Computed values

* zirconium tantalum carbide (ZrTa₂C₃) (space group P3̄m1), neutral missing carbon atom (next to 3 Ta and 3 Zr), 24-atom cell, μi = μi(pure element): PET-OMat-S (machine-learned potential) defect formation enthalpy ΔHf 0.86 eV
* SnGeSiN₄ (space group Pm), aluminum substituting for tin (site 1 of 2), substitution level 1/4: r²SCAN highest spin magnetic moment among all atomic sites 0.182 μB
* SnPb3Ge4Si4 (space group Cm): MACE-MPA-0 (machine-learned potential) heat of formation 0.22 eV/atom
* half-Heusler FeTaSb(110) surface, d_slab = 6.2 Å: r²SCAN work function Φ 4.18 eV
* CoFe, (110) film, about 8 Å thick: rev-vdW-DF2 density of electronic states g(E) within roughly 0.2 eV on either side of the Fermi level 0.734 states/eV per atom, spin polarization near the Fermi level -58.70 %, highest spin magnetic moment among all atomic sites 2.848 μB
* ordered PdGe₀.₅Si₀.₅(100) surface (space group Pmn2₁), d_slab = 5.2 Å: revPBE work function Φ 4.30 eV
* tantalum niobium oxide (TaNbO₅) (space group P2₁/m), neutral missing tantalum atom, 28-atom cell, μi = μi(pure element): r²SCAN (remark: doubtful: it includes the strain energy of another functional's geometry) defect formation enthalpy ΔHf 14.58 eV
* ZrHfCN (space group P3m1), neutral carbon on the nitrogen site, 36-atom cell, μi = μi(pure element): GGA-PBEsol defect formation enthalpy ΔHf 2.34 eV
* InBP₂(112̄0) surface (space group R3m), d_slab = 5.4 Å: GGA-PBEsol IP 4.29 eV
* intermetallic BaMg₂Bi₂ (space group P3̄m1), lanthanum substituting for barium, substitution level 1/6: r²SCAN (remark: doubtful: it includes the strain energy of another functional's geometry) substitutional energy 1.04 eV
* Ni, neutral native nickel interstitial, 27 atoms per supercell: GGA-PBE largest displacement of a host atom 0.332 Å
* Ga₃In₃PAs₅ (space group Pmm2): r²SCAN calculated max. energy gap near EF 0.456 eV, calculated energy gap between occupied and unoccupied states 0.456 eV
* AlGa₅As₅Sb (space group P3m1): r²SCAN calculated energy gap between occupied and unoccupied states 0.126 eV
* barium aluminum silicide (Ba₃Al₂Si₂) (space group Immm), (010) slab, d_slab = 7.7 Å: GGA-PBE mean nearest-neighbour (NN) spacing 2.924 Å, geometric slab thickness excluding atomic radii 5.473 Å, minimum interatomic distance 2.512 Å
* Bi2Te3 (space group R-3m), sheet, 1 layer: DFT-LDA orientationally averaged effective hole mass (harmonic average) 0.554 mₑ
* copper cadmium titanium sulfide (Cu₂CdTiS₄) (space group I4̄2m), (100) slab, d_slab = 13.6 Å: r²SCAN (remark: doubtful: it includes the strain energy of another functional's geometry) surface formation energy 0.85 J/m²
* lithium scandium sulfide (LiScS₂) (space group P6̄m2), (112̄0) slab, d_slab = 17.4 Å: HSE03 calculated electronic band gap 2.02 eV
* Hf₃C₂N(001) surface (space group I4/mmm), d_slab = 13.7 Å: WC (remark: doubtful: it includes the strain energy of another functional's geometry) surface formation energy 2.00 J/m²
* ScVMnCo (space group P4mm): AM05 (remark: doubtful: it includes the strain energy of another functional's geometry) heat of formation -0.16 eV/atom
* intermetallic MnFeCoNi (space group Pmm2): PET-OMat-S (machine-learned potential) heat of formation 0.02 eV/atom
* ordered Sn₀.₅Si₀.₅C (space group P3m1), phosphorus substituting for silicon (site 1 of 3), substitution level 1/9: GGA-PBEsol (remark: doubtful: the moment doesn't fit the electron count, so bands are partly filled on this k-mesh) total magnetic moment per cell 0.607 μB, highest spin magnetic moment among all atomic sites 0.033 μB
* lithium silver bromide (LiAg₃Br₄) (space group C2/m), (010) slab, d_slab = 8.2 Å: GGA-PBE electron affinity (EA) 3.98 eV
* Y3Al2InN6 (space group P31m): GGA-PBE calculated max. energy gap near EF 1.248 eV, calculated energy gap between occupied and unoccupied states 1.248 eV
* ZnSiP2 (space group R3m): PET-MAD-S 1.6 (machine-learned potential) cell volume per atom 19.1 Å3/atom